DFT results

r²SCAN shifted to the HSE06 gap gives N₆Ta₃Y (P2₁/m, no. 11) an index of refraction at 589 nm along a principal axis tilted 32° from a of 3.38, a refractive index at 589 nm at 50° to the c axis of 3.85 and an index of refraction for b-polarized light (589 nm) of 3.86. r²SCAN shifted to the HSE06 gap predicts that HO₂Yb (Pnma, no. 62) has a na(589 nm) of 1.70, an index of refraction for b-polarized light (589 nm) of 1.75 and an index of refraction for c-polarized light (589 nm) of 1.72. r²SCAN+rVV10 shifted to the HSE06 gap predicts that hexagonal BiK₃ (P6₃cm, no. 185) has an ordinary refractive index at 589 nm of 3.09 and an index of refraction for c-polarized light (589 nm) of 2.87. r²SCAN shifted to the HSE06 gap gives EuO₆Pb₂Sb (R3̄, no. 148) an ordinary refractive index at 589 nm of 2.30 and an index of refraction for c-polarized light (589 nm) of 2.24. r²SCAN+rVV10 shifted to the HSE06 gap gives C₁₈H₁₀CuN₄O₄ (P1̄, no. 2) an index of refraction at 39° to the b-axis for a wavelength of 589 nm of 1.61, an index of refraction at 589 nm along a principal axis tilted 33° from a of 1.97 and a refractive index at 589 nm at 29° to the c axis of 2.08. r²SCAN+rVV10 shifted to the HSE06 gap predicts that LiNO₃·3H₂O (Cmcm, no. 63) has a na(589 nm) of 1.39, an index of refraction for b-polarized light (589 nm) of 1.59 and an index of refraction for c-polarized light (589 nm) of 1.57. When it is measured, the refractive index is 1.49 (single crystal, at 589 nm, middle principal value) and the refractive index is 1.365 (single crystal, at 589 nm, least principal value). r²SCAN+U+rVV10 shifted to the HSE06 gap gives Br₅K₃Mn (I4/mcm, no. 140) an ordinary refractive index at 589 nm of 1.75 and an index of refraction for c-polarized light (589 nm) of 1.77. r²SCAN+U shifted to the HSE06 gap gives CsMn₃O₆ (C2/m, no. 12) a RI at 589 nm (close to the ab-plane normal) of 1.89, an index of refraction for b-polarized light (589 nm) of 2.42 and an index of refraction at 589 nm along a principal axis tilted 4° from a of 2.55. r²SCAN+rVV10 shifted to the HSE06 gap predicts that F₆GeZr (Cmme, no. 67) has a na(589 nm) of 1.71, an index of refraction for b-polarized light (589 nm) of 1.71 and an index of refraction for c-polarized light (589 nm) of 1.66. r²SCAN+rVV10 shifted to the HSE06 gap predicts that Na₂O₂·8H₂O (C2/c, no. 15) has an index of refraction for b-polarized light (589 nm) of 1.47, an index of refraction at 589 nm along a principal axis tilted 46° from a of 1.48 and a refractive index at 589 nm at 18° to the c axis of 1.48. r²SCAN shifted to the HSE06 gap gives Na7NbP4 (Pmn21) a na(589 nm) of 3.45, an index of refraction for b-polarized light (589 nm) of 3.55 and an index of refraction for c-polarized light (589 nm) of 3.62. r²SCAN+rVV10 shifted to the HSE06 gap predicts that Br₄InNp (C2/c, no. 15) has an index of refraction for b-polarized light (589 nm) of 2.00, an index of refraction at 589 nm along a principal axis tilted 61° from a of 2.01 and a refractive index at 589 nm at 23° to the c axis of 2.08. r²SCAN+rVV10 shifted to the HSE06 gap gives K₂S₃Tl₂ (C2/m, no. 12) a refractive index at 589 nm at 55° to the c axis of 2.05, an index of refraction at 589 nm along a principal axis tilted 34° from a of 2.33 and an index of refraction for b-polarized light (589 nm) of 2.46. r²SCAN shifted to the HSE06 gap predicts that CrK₃MnO₈ (R3m, no. 160) has an ordinary refractive index at 589 nm of 2.13 and an index of refraction for c-polarized light (589 nm) of 2.62. r²SCAN shifted to the HSE06 gap predicts that Na₃O₄Pt (P2/c, no. 13) has an index of refraction for b-polarized light (589 nm) of 0.90, an index of refraction at 589 nm along a principal axis tilted 30° from a of 1.65 and a refractive index at 589 nm at 49° to the c axis of 2.57. r²SCAN+U shifted to the HSE06 gap gives Co₂CrFe₃O₂₄P₆ (R3, no. 146) an ordinary refractive index at 589 nm of 1.26 and an index of refraction for c-polarized light (589 nm) of 1.51. r²SCAN shifted to the HSE06 gap gives B₄O₁₂Sc₃Tm (P1̄, no. 2) an index of refraction at 30° to the b-axis for a wavelength of 589 nm of 1.78, an index of refraction at 589 nm along a principal axis tilted 7° from a of 1.84 and a refractive index at 589 nm at 45° to the c axis of 1.84. r²SCAN shifted to the HSE06 gap predicts that AlSnTaO6 (P-31c) has an ordinary refractive index at 589 nm of 2.08 and an index of refraction for c-polarized light (589 nm) of 2.01. r²SCAN+rVV10 shifted to the HSE06 gap gives Ag₂SnTe₃ (Cmc2₁, no. 36) a na(589 nm) of 3.13, an index of refraction for b-polarized light (589 nm) of 3.10 and an index of refraction for c-polarized light (589 nm) of 3.10. r²SCAN+rVV10 shifted to the HSE06 gap gives Br₆CsCuSe (C2, no. 5) a RI at 589 nm (close to the ab-plane normal) of 2.45, an index of refraction at 589 nm along a principal axis tilted 8° from a of 3.69 and an index of refraction for b-polarized light (589 nm) of 3.76. r²SCAN+rVV10 shifted to the HSE06 gap predicts that CaGd₂Po₄ (P2/m, no. 10) has a refractive index at 589 nm at 35° to the c axis of 3.64, an index of refraction for b-polarized light (589 nm) of 4.00 and an index of refraction at 589 nm along a principal axis tilted 17° from a of 4.63. r²SCAN shifted to the HSE06 gap predicts that SrPuV2O8 (I-4m2) has an ordinary refractive index at 589 nm of 2.08 and an index of refraction for c-polarized light (589 nm) of 2.28. r²SCAN+rVV10 shifted to the HSE06 gap gives RbTlS (Pnma) a na(589 nm) of 2.49, an index of refraction for b-polarized light (589 nm) of 2.53 and an index of refraction for c-polarized light (589 nm) of 2.52. r²SCAN shifted to the HSE06 gap gives Tl3CdNp2O9 (P-3m1) an ordinary refractive index at 589 nm of 2.67 and an index of refraction for c-polarized light (589 nm) of 2.61.